Calculated properties

1. 1T-HfS₂-monolayer-supported Mn3 cluster, unreacted on the surface: rev-vdW-DF2 (remark: the same calculation in r2SCAN+rVV10 missed its lab check; its magnetic state differs between methods; the flat form isn't level) E_upright/heaped − E_flat 0.50 eV